First-principles data

- Al$_2$MgSiN$_4$ [#31], temperature: 300: r2SCAN+rVV10 r2SCAN-BTE phonon thermal conductivity at room temperature, maximised over all directions 109.76 W/mK, isotropic average of the lattice thermal conductivity tensor at room temperature without isotopic disorder (phonon Boltzmann equation, r2SCAN meta-GGA) 110.38 W/mK, four-phonon scattering fraction for heat-carrying modes at room temperature from the Boltzmann transport equation with r2SCAN 2.0 %, phonon mean free path at 50% cumulative lattice thermal conductivity at room temperature (BTE, r2SCAN) 270.2 nm, κ$_{lat}$ along the a axis at room temperature from the phonon Boltzmann equation in r2SCAN 105.41 W/mK, lattice thermal conductivity along the b axis at room temperature (BTE, r2SCAN) 101.59 W/mK
- Lu3AlO6 [R-3]: r²SCAN r2SCAN-BTE phonon thermal conductivity at room temperature, maximised over all directions 11.95 W/mK, increase in κ$_L$ from natural abundance to isotopically pure at room temperature in r2SCAN 0.02 %
- double perovskite TaScSr$_2$O$_6$ [#14]: r²SCAN r2SCAN-BTE phonon thermal conductivity at room temperature, maximised over all directions 3.54 W/mK
- Zn$_2$SrO$_3$ [#36], temperature: 300: r²SCAN r2SCAN-BTE phonon thermal conductivity at room temperature, maximised over all directions 5.28 W/mK, isotropic average of the lattice thermal conductivity tensor at room temperature without isotopic disorder (phonon Boltzmann equation, r2SCAN meta-GGA) 4.50 W/mK, four-phonon scattering fraction for heat-carrying modes at room temperature from the Boltzmann transport equation with r2SCAN 9.3 %, phonon mean free path at 50% cumulative lattice thermal conductivity at room temperature (BTE, r2SCAN) 15.9 nm, κ$_{lat}$ along the a axis at room temperature from the phonon Boltzmann equation in r2SCAN 3.50 W/mK, lattice thermal conductivity along the b axis at room temperature (BTE, r2SCAN) 4.55 W/mK